Computed values

## gas-phase reaction InF3(OH2) → InF3 + H2O
a collision-limit estimate on ωB97M(2)//PBE0-D3(BJ) results
remark: not checked against measurements
log₁₀ of the upper-bound high-pressure-limit rate coefficient in s⁻¹ at 200 °C: 5.8
log₁₀ of the upper-bound high-pressure-limit rate coefficient in s⁻¹ at 300 °C: 7.6
log₁₀ of the upper-bound high-pressure-limit rate coefficient in s⁻¹ at 400 °C: 8.9

## gas-phase reaction ZnCl(NC4H8) → ZnCl + NC4H8, NC4H8: pyrrolidino
a collision-limit estimate on PBE0-D3(BJ) results
remark: not checked against measurements
log₁₀ of the upper-bound high-pressure-limit rate coefficient in s⁻¹ at 200 °C: -9.7
log₁₀ of the upper-bound high-pressure-limit rate coefficient in s⁻¹ at 300 °C: -4.7
log₁₀ of the upper-bound high-pressure-limit rate coefficient in s⁻¹ at 400 °C: -1.2

## gas-phase reaction BMe2(OEt) → BMe(OEt) + Me
a collision-limit estimate on ωB97M(2)//PBE0-D3(BJ) results
remark: not checked against measurements
log₁₀ of the upper-bound high-pressure-limit rate coefficient in s⁻¹ at 200 °C: -28.8
log₁₀ of the upper-bound high-pressure-limit rate coefficient in s⁻¹ at 300 °C: -20.5
log₁₀ of the upper-bound high-pressure-limit rate coefficient in s⁻¹ at 400 °C: -14.6

## gas-phase reaction GeMe3(OSiH3) → GeMe3 + OSiH3
a collision-limit estimate on CCSD(T)//PBE0-D3(BJ) results
remark: not checked against measurements
log₁₀ of the upper-bound high-pressure-limit rate coefficient in s⁻¹ at 200 °C: -34.3
log₁₀ of the upper-bound high-pressure-limit rate coefficient in s⁻¹ at 300 °C: -25.1
log₁₀ of the upper-bound high-pressure-limit rate coefficient in s⁻¹ at 400 °C: -18.6

## gas-phase reaction SiH3(OCH2CF3) → SiH3 + OCH2CF3
a collision-limit estimate on r2SCAN-D4//PBE0-D3(BJ) results
remark: not checked against measurements
log₁₀ of the upper-bound high-pressure-limit rate coefficient in s⁻¹ at 200 °C: -28.6
log₁₀ of the upper-bound high-pressure-limit rate coefficient in s⁻¹ at 300 °C: -20.3
log₁₀ of the upper-bound high-pressure-limit rate coefficient in s⁻¹ at 400 °C: -14.5

## the gas-phase reaction RhBr2 → RhBr + Br
a collision-limit estimate on PBE0-D3(BJ) results
remark: not checked against measurements; spin-orbit coupling is treated only roughly
log₁₀ of the upper-bound high-pressure-limit rate coefficient in s⁻¹ at 200 °C: -12.2
log₁₀ of the upper-bound high-pressure-limit rate coefficient in s⁻¹ at 300 °C: -7.2
log₁₀ of the upper-bound high-pressure-limit rate coefficient in s⁻¹ at 400 °C: -3.7

## gas-phase reaction SnCl3(hfac) → SnCl3 + hfac, hfac: hexafluoroacetylacetonato
a collision-limit estimate on CCSD(T)//PBE0-D3(BJ) results
remark: not checked against measurements
log₁₀ of the upper-bound high-pressure-limit rate coefficient in s⁻¹ at 200 °C: -12.2
log₁₀ of the upper-bound high-pressure-limit rate coefficient in s⁻¹ at 300 °C: -6.4
log₁₀ of the upper-bound high-pressure-limit rate coefficient in s⁻¹ at 400 °C: -2.3

## the gas-phase reaction ZrCl(NH2)3 → ZrCl(NH2)2 + NH2
a collision-limit estimate on ωB97M(2)//PBE0-D3(BJ) results
remark: not checked against measurements
log₁₀ of the upper-bound high-pressure-limit rate coefficient in s⁻¹ at 200 °C: -27.8
log₁₀ of the upper-bound high-pressure-limit rate coefficient in s⁻¹ at 300 °C: -19.8
log₁₀ of the upper-bound high-pressure-limit rate coefficient in s⁻¹ at 400 °C: -14.2

## gas-phase reaction GaEt3(NHMe2) → GaEt3 + HNMe2
a collision-limit estimate on CCSD(T)//PBE0-D3(BJ) results
remark: not checked against measurements
log₁₀ of the upper-bound high-pressure-limit rate coefficient in s⁻¹ at 200 °C: 8.7
log₁₀ of the upper-bound high-pressure-limit rate coefficient in s⁻¹ at 300 °C: 10.5
log₁₀ of the upper-bound high-pressure-limit rate coefficient in s⁻¹ at 400 °C: 11.6

## the gas-phase reaction SiH3Me → SiH3 + Me
a collision-limit estimate on ωB97M(2)//PBE0-D3(BJ) results
remark: not checked against measurements
log₁₀ of the upper-bound high-pressure-limit rate coefficient in s⁻¹ at 200 °C: -23.3
log₁₀ of the upper-bound high-pressure-limit rate coefficient in s⁻¹ at 300 °C: -16.1
log₁₀ of the upper-bound high-pressure-limit rate coefficient in s⁻¹ at 400 °C: -11.0

## gas-phase reaction Hf(OMe)4(NMe3) → Hf(OMe)4 + NMe3
a collision-limit estimate on CCSD(T)//PBE0-D3(BJ) results
remark: not checked against measurements
log₁₀ of the upper-bound high-pressure-limit rate coefficient in s⁻¹ at 200 °C: 9.8
log₁₀ of the upper-bound high-pressure-limit rate coefficient in s⁻¹ at 300 °C: 11.3
log₁₀ of the upper-bound high-pressure-limit rate coefficient in s⁻¹ at 400 °C: 12.3

## gas-phase reaction TaOF3 → TaOF2 + F
a collision-limit estimate on r2SCAN-D4//PBE0-D3(BJ) results
remark: not checked against measurements
log₁₀ of the upper-bound high-pressure-limit rate coefficient in s⁻¹ at 200 °C: -51.7
log₁₀ of the upper-bound high-pressure-limit rate coefficient in s⁻¹ at 300 °C: -39.6
log₁₀ of the upper-bound high-pressure-limit rate coefficient in s⁻¹ at 400 °C: -31.1

## gas-phase reaction ZrCp2F2 → ZrCp2F + F
a collision-limit estimate on ωB97M(2)//PBE0-D3(BJ) results
remark: not checked against measurements
log₁₀ of the upper-bound high-pressure-limit rate coefficient in s⁻¹ at 200 °C: -45.6
log₁₀ of the upper-bound high-pressure-limit rate coefficient in s⁻¹ at 300 °C: -34.6
log₁₀ of the upper-bound high-pressure-limit rate coefficient in s⁻¹ at 400 °C: -26.8

## the gas-phase reaction Ba(nacnac)2 → Ba(nacnac) + nacnac, nacnac: N,N'-dimethyl-2,4-pentanediiminato
a collision-limit estimate on ωB97M-V//PBE0-D3(BJ) results
remark: not checked against measurements
log₁₀ of the upper-bound high-pressure-limit rate coefficient in s⁻¹ at 200 °C: -21.1
log₁₀ of the upper-bound high-pressure-limit rate coefficient in s⁻¹ at 300 °C: -13.8
log₁₀ of the upper-bound high-pressure-limit rate coefficient in s⁻¹ at 400 °C: -8.7

## gas-phase reaction SnH3(NHtBu) → SnH3 + NHtBu
a collision-limit estimate on ωB97M-V//PBE0-D3(BJ) results
remark: not checked against measurements
log₁₀ of the upper-bound high-pressure-limit rate coefficient in s⁻¹ at 200 °C: -12.4
log₁₀ of the upper-bound high-pressure-limit rate coefficient in s⁻¹ at 300 °C: -7.0
log₁₀ of the upper-bound high-pressure-limit rate coefficient in s⁻¹ at 400 °C: -3.2

## gas-phase reaction TaCl4(Me-amd) → TaCl3(Me-amd) + Cl, Me-amd: N,N'-dimethylacetamidinato
a collision-limit estimate on PBE0-D3(BJ) results
remark: not checked against measurements
log₁₀ of the upper-bound high-pressure-limit rate coefficient in s⁻¹ at 200 °C: -24.4
log₁₀ of the upper-bound high-pressure-limit rate coefficient in s⁻¹ at 300 °C: -17.1
log₁₀ of the upper-bound high-pressure-limit rate coefficient in s⁻¹ at 400 °C: -12.0